rev-vdW-DF2 run on SiO₂(101) (α-cristobalite, 4.9 single silanols/nm²), band of the O-H stretch of weakly hydrogen-bonded OH bonded to Si (the higher in wavenumber of 2 such; 3 modes per cell) at the reacting site before the step O-H* + MoOCl4 → O-MoOCl3* + HCl, supercell cross-section 1.6 nm² (remark: such values missed their lab check in r2SCAN+rVV10) finished: ω_harm (intensity-weighted mean) = 3621 cm⁻¹
r²SCAN+rVV10 run on amorphous HfO₂ surface model (OH coverage = 6.7 nm⁻²), band of the O-H stretch of hydrogen-bonded OH bonded to Hf (one mode per cell) at the reacting site before the step O-H* + HfCl4 → O-HfCl3* + HCl, supercell cross-section 1.2 nm² (remark: such values missed their lab check in r2SCAN+rVV10; one small patch, and a learned potential made the glass) finished: vibrational frequency in the harmonic approximation = 3646 cm⁻¹, harmonic frequency of the deuterated isotopologue (D replacing H) = 2655 cm⁻¹